Computed values

At the r²SCAN level, substitutional Mo on the Ta site (Mo_Ta) in tantalum digermanide [P3_212] (1 in every 9 substituted) shows a density of states within about 0.4 eV of the Fermi level of 0.299 states/eV per atom. At the GGA-PBEsol level, substitutional Sn on the Ga site (Sn_Ga) (6-fold site) in Ga3NiLa [I4mm] (1 in every 15 substituted) shows a density of states within about 0.4 eV of the Fermi level of 0.464 states/eV per atom. According to r2SCAN+SOC, substitutional Ir on the In site (Ir_In) in D022 InPd3 (1 in every 8 substituted) has a density of states within about 0.4 eV of the Fermi level of 0.646 states/eV per atom. According to MS-PBEl, AuTi3C [Cmcm] has a density of states within about 0.4 eV of the Fermi level of 0.704 states/eV per atom. At the HSE level, substitutional Ta on the Ni site (Ta_Ni) in L12 FeNi3 [Pm-3m] (1 in every 24 substituted) shows a density of states within about 0.4 eV of the Fermi level of 0.268 states/eV per atom, a spin polarisation near the Fermi level of -7.83 % and a largest spin moment on one atom of 3.488 μB. According to MS-PBEl, a neutral Fe-on-Sn antisite (Fe_Sn) in SnFe3Hf2 [P6_3/mmc] (supercell size: 36 atoms) has a density of states within about 0.4 eV of the Fermi level of 0.592 states/eV per atom, a spin polarisation near the Fermi level of -15.74 %, a net spin moment of the cell of 30.17 μB and a largest spin moment on one atom of 2.516 μB. According to r2SCAN+rVV10, Ir substituting for Co (12-fold site) in Co2Al5 [P63/mmc] (1 in 8) has a density of states within about 0.4 eV of the Fermi level of 0.244 states/eV per atom. According to HLE17, MoW4 [I4/m] has a density of states within about 0.4 eV of the Fermi level of 0.591 states/eV per atom.